{"formula": "trigonal Co2AgCu2", "sg": "#156", "xc": "MACE-MPA-0 (machine-learned potential)", "bulk modulus B [GPa]": 132}